According to ωB97X-D3(BJ), an intermediate of the gas-phase ligand exchange MoI4 + AlCl3 → MoClI3 + AlCl2I (triplet, with both the old and the new bonds) has a Mo–I distance (bond broken in the reaction) of 2.65 Å, a Mayer bond order of the Mo–I bond broken in the reaction of 0.88, an Al–Cl distance (bond broken in the reaction) of 2.18 Å, a Mayer bond order of the Al–Cl bond broken in the reaction of 0.83, a d(Mo–Cl) for the bond formed by the reaction of 2.58 Å and a Mayer bond order (MBO) of the Mo–Cl bond created during the reaction of 0.50.

According to RPBE//rev-vdW-DF2, the reaction CH3CH2CH2CH3* → CH3CH2CH2CH2* + H* on Si-terminated ZrSi2(021) (axes c < a < b) (remark: the barrier may be too low, as DFT didn't follow the whole path; the reactant is unbound in this method, so this means little) has an activation barrier relative to the adsorbed reactant of 1.63 eV.

According to r2SCAN+rVV10, the reaction La-O + H2O → La-OH + H-O of one molecule with one La-O bond in La2Si2O7 (amorphous) (at one 2.16 Å bond picked for a low transition state, with the attacked La bonded to 6 O, and the leaving O to 3 La at angles of 127° and 138° to the bond, before the molecule comes) (remark: a learned potential made the glass) has an atoms-in-molecules (AIM) charge on the La undergoing attack of 2.17 e and a Bader effective charge of the departing O atom of -1.31 e.

According to ωB97M-V//PBE0-D3(BJ), the gas-phase reaction SiH(NMe2)3 + H2O → Si(NMe2)3(OH) + H2 has a ΔrH(298 K) of -104.6 kJ/mol, a Gibbs free energy of reaction at 298 K and 1 bar of -97 kJ/mol, a Gibbs free energy of reaction at 500 K and 1 bar of -92 kJ/mol and a Gibbs free energy of reaction at 700 K and 1 bar of -88 kJ/mol.

According to r2SCAN+rVV10, the etch step (*O)2(*SiF)SiF + F(g) → (*O)(*SiF)SiF2 + *O• (F• breaking the Si-O back bond, from the Si side; O inserted in two of its back bonds) on Si(100)-(2×1), with one F on each dimer atom (1.18 nm² cell) (remark: other bonds change too) has a ZPVE correction to ΔE_rxn (product relative to separated reactants) of 0.05 eV.

According to DD-PBE0 on HSE06 geometries, Hf on In's site next to a vacancy of In in InGaZnO4 (space group P2/m) (Ga and Zn ordered in rows, charge -1, spin 1/2, on the In site with 6 O at a mean 2.19 Å and the In site with 6 O at a mean 2.19 Å, about C1 symmetry, nucleus: In with 6 O at 2.10 to 2.26 Å, 2.23 Å from the atom with the most spin) (remark: the isotropic part lacks core polarization) has an isotropic hyperfine coupling constant a_iso for ¹¹⁵In of -77.0 MHz and a ¹¹⁵In dipolar hyperfine coupling T (A∥ = A_iso + 2T) of -2.13 MHz.

At the HSE06 on r2SCAN geometries level, an O atom (bonded to 2 In, 1 Ga and 1 Zn; 2.75 Å from the defect) at an O vacancy (charge 0; the missing O was bonded to 1 In and 2 Ga; nearest metals Ga at 1.6 Å, Ga at 1.6 Å, In at 2.7 Å, Ga at 3.2 Å and Zn at 3.3 Å) in amorphous InGaZnO_x (In/Ga/Zn molar ratio 2/1/2) (remark: such values missed their lab check; a learned potential made the glass) shows a ¹⁷O quadrupolar coupling constant C_Q of -2.05 MHz.

At the ωB97M-V/SMD//B3LYP-D4 level, the second transition state in the aqueous cleavage of the Si-N bond of Si(OH)3-N(SiH3)2 (a cluster model of silicon nitride) by HO2⁻ (keeping its O-O bond) (3 further explicit waters, etchant at 1 mol/L, associative path; at this point: H transfer) shows a Wiberg bond order (WBO) of the silicon–nitrogen bond to the leaving group of 0.42, an intrinsic atomic orbital (IAO) charge on the Si center of 1.82 e and an IAO partial charge of the leaving nitrogen atom of -1.22 e.